When tetragonal Mg1 Y4 Zn5 in P4/mmm, #123 is calculated with DFT-r2SCAN, the cell volume per atom is 21.6 Å^3/atom.
We ran r2SCAN+rVV10 on HfTeSe in P21/m and found that its DOS at EF with SOC is 0.04 per eV per atom.